La6Fe13Sn in I4/mcm, No. 140 was studied in r2SCAN, where its DOS(EF) equals 0.78 per eV per atom.

Within r2SCAN, Pd8Pt2Sn in C2/m, No. 12 is found to have a resistivity × MFP, worst axis of 13.1 ×10⁻¹⁶ Ω m².